| Compound | Space group | System | Theory | Remark | Result |
|---|---|---|---|---|---|
| HfZrO4 | Pc | Al on Zr's site next to F on O's site, polar orthorhombic phase, Hf and Zr in alternate (001) planes, charge -1, spin 1/2, on the O site with 1 Hf and 2 Zr at a mean 2.11 Å, about C1 symmetry, nucleus: F with 1 Al at 1.93 Å, 1 Hf at 2.42 Å and 1 Zr at 2.47 Å, part of the defect, 2.47 Å from the atom with the most spin | HSE06 | - | net spin on the atom (in its Voronoi cell) 0.052 electrons; net s spin on the atom (in its PAW sphere) 0.001 electrons; net p spin on the atom (in its PAW sphere) 0.008 electrons |
| SiO$_2$(101) (α-cristobalite, 4.9 single silanols/nm²) | - | band of the O-H stretch of OH bonded to Si (one mode per cell) at the reacting site before the step O-SiMe3* + ZnEt2 → O-ZnEt* + SiMe3Et (earlier: SiMe3(NMe2) binds at O-H and loses NMe2 as HNMe2), supercell cross-section 1.6 nm² | rev-vdW-DF2 | such values missed their lab check in r2SCAN+rVV10 | harmonic wavenumber 3653 cm-1 |
| zinc-blende GaAs | F-43m | Pt on Ga's site, charge +1, spin 1, about Cs symmetry, nucleus: Pt with 4 As at 2.42 to 2.44 Å, part of the defect and with the most spin | DD-PBE0 on HSE06 geometries | transition-metal guests' couplings missed their lab check; the ground state is unsure; sensitive to the k-mesh; much of the isotropic part may be the PAW potential's error; the orbital term is left out, and may be large | isotropic ¹⁹⁵Pt hyperfine coupling a -332 MHz |
| baddeleyite (ZrO$_2$) | - | nickel replacing zirconium, charge -1, spin 1/2, about C1 symmetry, nucleus: Ni with 6 O at 1.86 to 2.19 Å, part of the defect and with the most spin | HSE06 | transition-metal guests' couplings missed their lab check; much of the isotropic part may be the PAW potential's error; the orbital term is left out, and may be large | principal ⁶¹Ni hyperfine value (smallest in size) 84.5 MHz; principal ⁶¹Ni hyperfine value (middle in size) -95.7 MHz; principal ⁶¹Ni hyperfine value (largest in size) 118 MHz; core-polarization part of the isotropic ⁶¹Ni hyperfine coupling 103 MHz |
| ZnSe | - | phosphorus replacing selenium, ground-state configuration in each charge state | HSE06 | not checked against measurements | change in formation energy at a hydrostatic volume change of -1.5% (charge -1, Fermi level at the valence band top) -30 meV; change in formation energy at a hydrostatic volume change of +1.5% (charge -1, Fermi level at the valence band top) 27 meV; change in formation energy at -2% biaxial strain in the (001) plane in the most favourable orientation (charge -1, Fermi level at the valence band top) -92 meV; change in formation energy at +2% biaxial strain in the (001) plane in the most favourable orientation (charge -1, Fermi level at the valence band top) -66 meV; change in formation energy at -1% strain under uniaxial stress along [110] in the most favourable orientation (charge -1, Fermi level at the valence band top) -53 meV; change in formation energy at +1% strain under uniaxial stress along [110] in the most favourable orientation (charge -1, Fermi level at the valence band top) -18 meV |
| bilayer of GaSe-type GaInSe2 (Se-Ga-In-Se from the bottom) on ZrSe2 in AbC AccA stacking | - | stacking listed bottom to top, anions in uppercase, layers strained to a common in-plane lattice constant | HSE06-D3(BJ) on r2SCAN+rVV10 geometries | not checked against measurements | electrostatic potential step (vacuum above minus below) -269.2 mV |
| CoH(PF$_3$)$_4$/CoSi$_2$(111) (Si termination, CH$_3$ precoverage 4.0 nm⁻²) | - | cell cross-section 1.49 nm^2 | rev-vdW-DF2 | this method missed its lab check on clean surfaces | adsorption energy (negative if bound) -0.48 eV; change in adsorption energy from the clean surface (positive if weaker) 0.07 eV |
| substitutional nitrogen (N_O) near the interface in an amorphous SiO$_2$-on-InGaZnO$_4$ stack, both layers amorphous | - | 2-coordinated site (all Si) in amorphous SiO$_2$, 5.5 Å away from interface 1 | HISS | one site in one model; includes a wider rearrangement of the stack; not converged with the cell's size; an unsure charge correction; the same calculation in HSE06 missed its lab check | effective correlation energy U (charge +4) -0.11 eV; effective correlation energy U (charge +3) 1.01 eV; effective correlation energy U (charge +2) 0.65 eV |
| SrTiO$_3$ in the cubic Pm-3m structure with 3.7% of the Ti atoms replaced by Ta (6.2×10²⁰ cm⁻³) | - | without spin-orbit coupling, periodic arrangement of neutral dopant atoms, undoped bulk r2SCAN cell dimensions | TASK on r2SCAN geometries | not checked against measurements; forms that distort the whole host were lower | Fermi level above the conduction band edge (undoped host with as many electrons in rigid bands) 0.102 eV; density of states at the Fermi level (undoped host with as many electrons in rigid bands) 1e+22 per eV per cm³ |
| amorphous phase of In-Ga-Zn-O with 2:3:1 cation stoichiometry | - | 24 In atoms, defect-free quenched configuration #7 | r2SCAN with semicore states | such values missed their lab check, which had only other elements; a learned potential made the glass | mean size of the quadrupole coupling C_Q of ¹¹⁵In (over all) 213 MHz; mean size of the quadrupole coupling C_Q of ¹¹⁵In (over the 12 bonded to 5 O) 235 MHz; mean size of the quadrupole coupling C_Q of ¹¹⁵In (over the 10 bonded to 6 O) 199 MHz |
| Si2N2O | Cmc21 | C on N's site next to P on Si's site, charge -1, spin 1/2, about C1 symmetry | DD-PBE0 on HSE06 geometries | this charge is never the stable one | net spin on all the C atoms 0.02 electrons; net spin on all the N atoms 0.28 electrons; net spin on all the O atoms 0.18 electrons; net spin on all the P atoms 0.46 electrons; net spin on all the Si atoms 0.06 electrons |
| XeF$_2$* on bixbyite Y$_2$O$_3$(111) fluorinated with 3.1 bridging F per nm² | - | coverage 0.52 per nm², reacted: split into Xe (on Y) and 2 × F (on Y), 2 Xe-F bonds opened | r2SCAN+rVV10 | not checked against measurements; other products may be lower | reactive adsorption energy from the gas (negative if exothermic) -3.62 eV |
| Sr/W co-substituted Pca2₁ HfO$_2$ (Sr on 6.25% of cation sites, W on 6.25% of cation sites) | - | unstressed, disorder represented by a single Hf$_{28}$Sr$_2$W$_2$O$_{64}$ quasirandom cell | r2SCAN+rVV10 | - | mean Bader charge of Sr 1.59 e; mean Bader charge of Hf 2.73 e; mean Bader charge of W 3.13 e; mean Bader charge of O -1.34 e |
| amorphous Ga-Zn oxide (Ga:Zn = 1:2) | - | O atom (bonded to 1 Ga and 2 Zn; to 1 Ga and 3 Zn without the defect; 1.42 Å from the defect) at interstitial H (charge -1; as a hydroxyl; nearest metals Zn at 2.2 Å, Zn at 2.4 Å, Zn at 2.4 Å, Zn at 2.5 Å and Zn at 2.6 Å) | HSE06 on r2SCAN geometries | such values missed their lab check; a learned potential made the glass; metals trap two of the electrons, and in HSE06 such forms are almost never as stable as charge +1; includes a lasting rearrangement of the glass; the sign means little, as η is near 1 | quadrupole coupling C_Q of ¹⁷O -3.94 MHz |
| the reaction MoO2Cl2(g) + 5/2 SiH4(g) → MoSi2(s) + 1/2 SiCl4(g) + 3 H2(g) + 2 H2O(g) | - | - | optB88-vdW//rev-vdW-DF2 | this method missed its lab check, putting depositions too far uphill | electronic reaction energy -2.16 eV; reaction free energy with each gas at 1 bar (200 °C) -2.80 eV; reaction free energy with each gas at 1 bar (300 °C) -2.97 eV; reaction free energy with each gas at 1 bar (400 °C) -3.16 eV |
| sublimation 1/2 Yb2(dme)2(C3HF6O)6(s) → YbC13F18H13O5(g) (C3HF6O has SMILES [O-]C(C(F)(F)F)C(F)(F)F) | - | molecular crystal in P21/c with Z = 2 in the primitive cell, ordered approximant of a disordered structure | r2SCAN+rVV10//rev-vdW-DF2 | the same calculation in rev-vdW-DF2 missed its lab check on differences between like compounds | static sublimation energy (no vibrations) 215.7 kJ/mol; sublimation enthalpy at 298 K (estimated as the static energy minus 2RT) 210.8 kJ/mol |
| Mo$_2$C | Pbcn | Au in solid solution, element-rich limits at μ$_i$ = μ$_i$(pure element) or where a vacancy formation energy reaches zero, other compounds neglected | RPBE on r2SCAN geometries | the same calculation in r2SCAN missed its lab check | equilibrium activation energy of diffusion by Mo vacancies, from its most stable site (Mo-rich) 4.79 eV; equilibrium activation energy of diffusion by Mo vacancies, from its most stable site (C-rich) 4.52 eV |
| monoclinic HfO$_2$ | P2$_1$/c | copper–tin complex (Cu$_\text{i}$–Sn$_\text{Hf}$), charge 0, spin 1/2, about C1 symmetry, nucleus: Cu with 3 O at 1.97 to 2.03 Å, 1 Sn at 2.45 Å and 2 Hf at 2.75 Å, part of the defect, 2.45 Å from the atom with the most spin | PBEsol on HSE06 geometries | not checked against measurements; this charge is never the stable one | quadrupole coupling eQVzz/h of ⁶³Cu -25.4 MHz |
| theta-Al$_2$O$_3$ | - | magnesium–magnesium complex (Mg$_\text{Al}$–Mg$_\text{Al}$), charge 0, spin 1, on the Al site with 6 O at a mean 1.93 Å and the Al site with 6 O at a mean 1.93 Å, about Ci symmetry, nucleus: O with 3 Al at 1.76 to 1.89 Å, 2.95 Å from the atom with the most spin, mean of 2 alike | HSE06 | - | principal ¹⁷O hyperfine value (smallest in size) 0.11 MHz; principal ¹⁷O hyperfine value (middle in size) 0.12 MHz; principal ¹⁷O hyperfine value (largest in size) -7.73 MHz; core-polarization part of the isotropic ¹⁷O hyperfine coupling 2.06 MHz |
| CH$_3$CHCHC adsorbate on Ni$_2$Al$_3$(10-11), Al-terminated | - | - | rev-vdW-DF2 | - | net Bader charge on the adsorbate -2.28 e; work function change on adsorption (one adsorbate per 1.21 nm²) -0.13 eV; highest harmonic wavenumber of the adsorbate 3008 cm-1 |
| 6-layer stack of BN in Ab Ca Bc Ca Ab Bc stacking | - | site order: bottom to top, uppercase = anion | r2SCAN+rVV10 | not checked against measurements | valence band maximum relative to the vacuum above (at 0.98 of the way from Γ to K) -5.775 eV; share of the valence band maximum on layer 1 from the bottom 0.00 %; share of the valence band maximum on layer 2 from the bottom 3 %; share of the valence band maximum on layer 3 from the bottom 94 %; share of the valence band maximum on layer 4 from the bottom 3 %; share of the valence band maximum on layer 5 from the bottom 0.00 % |
| SiO$_2$/GaN (polar faces) | - | interstitial H (charge +1; 0.1 Å into the amorphous SiO2 from the interface at the N face (000-1) of GaN; nearest its centre are H at 0.0 Å, N at 1.0 Å and O at 2.3 Å) in a stack | PBEsol on HSE06 geometries | atoms' shifts narrowly missed their lab check; one small model of the interface | initial-state N 1s binding-energy shift caused by the defect (one atom 1.0 Å from the defect's centre) 0.08 eV; initial-state O 1s binding-energy shift caused by the defect (one atom 2.3 Å from the defect's centre) 0.00 eV; initial-state O 1s binding-energy shift caused by the defect (one atom 2.4 Å from the defect's centre) 1.13 eV; initial-state Ga 2p binding-energy shift caused by the defect (mean over 2 atoms 2.4 Å from the defect's centre) 0.11 eV; initial-state Ga 2p binding-energy shift caused by the defect (one atom 2.5 Å from the defect's centre) 0.25 eV; initial-state Si 2p binding-energy shift caused by the defect (one atom 2.7 Å from the defect's centre) 0.98 eV |
| SiH$_2$Cl$_2$(ads) → SiHCl$_2$(ads) + H(ads) on Si-terminated NbSi$_2$(10-12), CH$_3$O-precovered at 7.8 nm⁻² | - | cell cross-section 1.53 nm^2 | rev-vdW-DF2 | this method missed its lab check on clean surfaces' barriers; the surface itself rearranges; the saddle has no imaginary mode on a rigid slab; the layer rearranges into a higher form than its reference, and a lower one may exist | reverse activation barrier from the separately adsorbed products 0.66 eV |
| adsorbate-free Ta (110) facet | - | Si atom (bonded to N and 3 C; one of 2 alike) of intact adsorbed SiMe3(NHSiMe3), surface coverage 0.81 nm⁻² | r2SCAN+rVV10 | - | bond length Si-N 1.82 Å; shortest bond length Si-C 1.86 Å; longest bond length Si-C 1.88 Å; height above the adsorbate-free surface's top heavy atom 3.7 Å |
| GaN | - | indium–boron complex (In$_\text{Ga}$–B$_\text{Ga}$), charge +1, spin 1/2, about C1 symmetry, nucleus: N with 4 Ga at 1.95 Å, 2.98 Å from the atom with the most spin | HSE06 | - | principal ¹⁴N hyperfine value (smallest in size) 1.76 MHz; principal ¹⁴N hyperfine value (middle in size) 1.80 MHz; principal ¹⁴N hyperfine value (largest in size) 9.29 MHz; core-polarization part of the isotropic ¹⁴N hyperfine coupling -2.40 MHz |
| amorphous Ga-Zn-O with Ga:Zn = 5:1 | - | O atom (of a hydroxyl; neighbours Ga at 1.87 Å (which has 4 O), Ga at 1.91 Å (4 O); H at 1.009 Å; 1.01 Å from the defect) at interstitial H (charge +1; as a hydroxyl; nearest metals Ga at 2.4 Å, Ga at 2.5 Å, Ga at 2.5 Å, Zn at 3.0 Å and Ga at 3.1 Å) | r²SCAN | such values missed their lab check; a learned potential made the glass; the sign means little, as η is near 1 | quadrupole coupling C_Q of ¹⁷O 5.08 MHz; field-gradient asymmetry η 0.80 |
| loss of one H atom from adsorbed BH$_3$ to the Mo(321) surface, leaving BH$_2$* and H*, at a fluorine precoverage of 10.8 atoms per nm² | - | cell cross-section 1.11 nm^2 | harmonic transition-state theory on RPBE//rev-vdW-DF2 | any barrier to entering the layer is left out | log10 of the reaction probability per collision from the gas (300 °C, if the layer doesn't block it) 0.0 |
| hydroxylated anatase TiO2(001), with 4.7 terminal OH per nm² | - | C atom (in C4H13N2OTi; bonded to 3 H and N; one of 4 alike) of the adsorbed product of the step O-Ti(NMe2)3* + H2O → O-Ti(NMe2)2(OH)* + HNMe2 (earlier: Ti(NMe2)4 binds at O-H and loses NMe2 as HNMe2), coverage 0.78 per nm² | r2SCAN ΔSCF on r2SCAN+rVV10 geometries | not checked against measurements; the real surface's full reconstruction is left out; the product may have lower forms | core-level C 1s binding-energy shift (relative to C bonded to 3 H and N in gaseous Ti(NMe2)4, a mean over 8 such atoms) -0.02 eV; initial-state part of the C 1s shift (relative to C bonded to 3 H and N in gaseous Ti(NMe2)4, a mean over 8 such atoms) 0.77 eV; final-state (screening) part of the C 1s shift (relative to C bonded to 3 H and N in gaseous Ti(NMe2)4, a mean over 8 such atoms) -0.79 eV |
| single Ru adatom on monolayer MoSe$_2$ | - | - | transition-state theory on r2SCAN+rVV10 | this method missed its lab check on barriers; the prefactor is assumed, and may be tenfold off | rate per path of hopping in the easiest direction (25 °C) 0.00034 s⁻¹; rate per path of hopping in the easiest direction (100 °C) 0.79 s⁻¹; rate per path of hopping in the easiest direction (250 °C) 5900 s⁻¹; rate per path of hopping in the easiest direction (400 °C) 880000 s⁻¹ |
| the gas-phase abstraction WCl5 + GeH3 → WCl4 + GeH3Cl | - | - | CCSD(T)//ωB97X-D3(BJ) | the same calculation in ωB97M-V missed its lab check on transition metals' reaction enthalpies; strong spin-orbit coupling is left out | reaction enthalpy at 298 K -148.2 kJ/mol |
| Cu | Fm-3m | Zn_Cu–F_Cu defect pair, 108-site cell, d$_{pair}$ = 2.64 Å, site-to-site distance 2.53 Å, 2 host neighbors in common | r²SCAN | - | change in the relaxation volume on pairing 0.0 Å³; largest displacement of a host atom 0.07 Å; Bader charge of Zn 0.32 e; shortest Zn-Cu distance 2.53 Å; displacement of Zn off the lattice site 0.01 Å; Bader charge of F -0.76 e |
| substitutional S on the O site near the interface of amorphous Al$_2$O$_3$ on monolayer MoS$_2$ | - | 3-coordinated site (all Al) in amorphous Al$_2$O$_3$, 6.6 Å away from interface 1 | TASK | one site in one model; a metastable level in HSE06; includes a wider rearrangement of the stack; the same calculation in HSE06 missed its lab check | transition level above valence band of monolayer MoS2 (+2/+1) 1.69 eV |